Computed values

compound, system, method, remark, ΔEB(In 3d) with respect to the pristine-film In average [eV]
melt-quenched amorphous InGaZnO₄ (quench rate 3 K/ps), "In atom (with a share of the trapped electrons; neighbours O at 2.13, 2.20, 2.23, 2.35 and 2.46 Å; nearest metal Ga at 2.72 Å; 3.21 Å from the defect) at interstitial H (charge -1; as a hydroxyl; nearest metals Ga at 2.6 Å, Ga at 2.6 Å, Zn at 3.1 Å, Zn at 3.1 Å and Zn at 3.2 Å)", LAK ΔSCF on r2SCAN geometries, "not checked against measurements; a learned potential made the glass; metals trap two of the electrons, and in HSE06 such forms are almost never as stable as charge +1; includes a lasting rearrangement of the glass; without the cell's charged background, about 0.2 eV higher per unit of positive charge", -0.26
glassy In₂O₃, "In atom (with a share of the trapped electrons; neighbours O at 2.10, 2.18, 2.19 and 2.25 Å; nearest metal In at 2.83 Å; 3.87 Å from the defect) at interstitial H (charge -1; as a hydroxyl; nearest metals In at 2.6 Å, In at 2.7 Å, In at 2.8 Å, In at 2.8 Å and In at 3.1 Å)", r2SCAN ΔSCF, "not checked against measurements; a learned potential made the glass; it may ionize in a larger cell; metals trap two of the electrons, and in HSE06 such forms are almost never as stable as charge +1; includes a lasting rearrangement of the glass; without the cell's charged background, about 0.2 eV higher per unit of positive charge", -0.30
a-InGaZnO (In:Ga:Zn = 10:1:1), "In atom (neighbours O at 2.01, 2.04, 2.11, 2.37 and 2.40 Å; nearest metal In at 3.06 Å; 2.48 Å from the defect) at an O vacancy (charge +2; the missing O was bonded to 3 In; nearest metals In at 2.3 Å, In at 2.5 Å, In at 3.0 Å, In at 3.2 Å and In at 3.5 Å)", r2SCAN ΔSCF, "not checked against measurements; a learned potential made the glass; without the cell's charged background, about 0.2 eV higher per unit of positive charge", 0.60
a-InGaO (In:Ga = 3:1), "In atom (with a share of the trapped electrons; neighbours O at 2.04, 2.10 and 2.13 Å; nearest metal Ga at 2.50 Å; 3.95 Å from the defect) at interstitial H (charge -1; as a hydroxyl; nearest metals Ga at 2.5 Å, Ga at 2.5 Å, In at 2.5 Å, In at 2.6 Å and In at 2.7 Å)", HSE06 ΔSCF on r2SCAN geometries, "not checked against measurements; a learned potential made the glass; metals trap two of the electrons, and in HSE06 such forms are almost never as stable as charge +1; without the cell's charged background, about 0.2 eV higher per unit of positive charge", -0.35
a-InGaZnO (In:Ga:Zn = 5:1:6), "In atom (neighbours O at 2.13, 2.19, 2.23, 2.26 and 2.32 Å; H at 1.87 Å; nearest metal In at 3.29 Å; 1.87 Å from the defect) at interstitial H (charge -1; as H on metal; nearest metals In at 1.9 Å, In at 1.9 Å, In at 2.8 Å, Zn at 3.0 Å and Zn at 3.2 Å)", HSE06 ΔSCF on r2SCAN geometries, "not checked against measurements; a learned potential made the glass; usually not the lowest form at this charge; without the cell's charged background, about 0.2 eV higher per unit of positive charge", 0.19